Calculated properties

Within DFT (PBEsol), a (110)-oriented surface of Co2GaAl (P4/mmm) (6.0 Å film) is found to have a work function of 4.9 eV.
A (11-20)-oriented surface of ThAg2 (P6/mmm) (7.2 Å film) was studied in r2SCAN meta-GGA, where its work function equals 3.7 eV.
Within optB88-vdW, a (110)-oriented surface of Al2MnCu (P4/mmm) (4.0 Å film) is found to have a work function of 4.3 eV.
Within DFT (PBEsol), the (10-10) surface of YSc2N3 (P-3m1) (11.3 Å film) is found to have a work function of 3.6 eV.
Within r2SCAN+SOC, the (11-20) surface of ZnSiSb2 (R3m) (6.4 Å film) is found to have a work function of 5.0 eV.
Within DFT (PBE), a (11-20)-oriented surface of K2Ge2CS (P3m1) (5.2 Å film) is found to have a work function of 1.5 eV.
A (010)-oriented surface of Ni2GeSi (Pmc2_1) (11.3 Å film) was studied in r2SCAN meta-GGA, where its work function equals 4.4 eV.
Within revPBE+D3(BJ), the (0001) surface of Mg3Au (P63/mmc) (4.2 Å film) is found to have a work function of 2.9 eV.
The (010) surface of In5Sn (C2/m) (3.4 Å film) was studied in DFT (PBEsol), where its work function equals 4.1 eV.
A (010)-oriented surface of costibite (cobalt antimony sulfide) (9.7 Å film) was studied in DFT-LDA, where its work function equals 4.4 eV.
A (010)-oriented surface of CoNiAl5 (Cm) (7.0 Å film) was studied in DFT (PBE), where its work function equals 4.2 eV.
A (001) film of WMo2 (about 13 Å thick ({110} on the underlying cubic axes), with Co for the outermost Mo) was studied in DFT (PBEsol), where its work function equals 4.3 eV.